We ran r2SCAN meta-GGA on MnCo3Ga2 [Cmmm] and found that its mean atoms-in-molecules (AIM) basin volume for Mn is 10.5 Å^3, its mean atoms-in-molecules (AIM) basin volume for Co is 12.2 Å^3 and its mean atoms-in-molecules (AIM) basin volume for Ga is 11.8 Å^3. When Y₄MgRh₂Cu [#123] is calculated with r2SCAN meta-GGA, the plasma energy is 4.46 eV, the root mean square (RMS) electron velocity on the Fermi surface is 5.27 ×10⁵ m/s, the ρ0λ product is 13.3 ×10⁻¹⁶ Ω m², the lowest plasma frequency ωp is 4.38 eV, the max. plasma freq. is 4.50 eV and the resistivity scaling figure of merit ρλ for the best axis is 13.1 ×10⁻¹⁶ Ω m². We ran r2SCAN+rVV10 shifted to the HSE06 gap on C6H8N4O6S2 [C2/c] and found that its refractive index at 589 nm in a direction 36° from the a axis is 1.57, its refractive index (589 nm, 27° from c) is 1.84 and its index of refraction along b at a wavelength of 589 nm is 1.87. When La₂RhPt₃Ga₄ [#115] is calculated with r2SCAN meta-GGA, the interband ε2 at 0.5 eV is 60, the interband ε2 at 0.75 eV is 58, the interband ε2 at 1 eV is 45, the interband ε2 at 1.25 eV is 29, the interband ε2 at 1.5 eV is 20 and the interband ε2 at 2 eV is 14. When Na3Co2SbO6 [C2/m] is calculated with r2SCAN+U, the cobalt electric field gradient (Vzz) is 10.1 ×10²¹ V/m², the electric field gradient asymmetry η at the cobalt nucleus is 0.07, the magnitude of CQ(Co) is 103 MHz, the highest Co NQR frequency is 22.1 MHz, the antimony electric field gradient (Vzz) is 2.81 ×10²¹ V/m² and the electric field gradient asymmetry η at the antimony nucleus is 0.37. We ran r2SCAN+rVV10 on Cs₄Fe₂S₅ [#2] and found that its mean atoms-in-molecules (AIM) basin volume for Cs is 37.4 Å^3, its mean atoms-in-molecules (AIM) basin volume for Fe is 11.9 Å^3 and its mean atoms-in-molecules (AIM) basin volume for S is 34.1 Å^3. We ran r2SCAN+U+rVV10 on CsBe₂MnCl₈ [#2] and found that its V/N is 23.5 Å^3/atom. We ran r2SCAN meta-GGA on MoSi2-type Hf2Cu [I4/mmm] and found that its CIE L* is 77, its a* value is -1, its CIELAB b* is -2 and its metric chroma C*ab is 2. When ScMgSn [#62] is calculated with r2SCAN meta-GGA, the V/N is 22.9 Å^3/atom. We ran r2SCAN meta-GGA on Ba₅Ru₂O₉Cl₂ [#194] and found that its energy above the convex hull is 0.0 meV atom⁻¹, its E_coh is 5.24 eV atom⁻¹ and its calculated density is 4.96 g/cc. We ran r2SCAN meta-GGA on KTl(SeH)₂ [#87] and found that its ab-plane hole mass is 0.72 m0 and its c-axis hole mass mh,c is 1.3 m0. We ran r2SCAN meta-GGA on Sc6Pt5Ge [P2/m] and found that its hyperbolic spectral bandwidth Δ(ħω) is 0.00 eV and its avg. Im ε_inter for λ from 800 to 2500 nm is 36.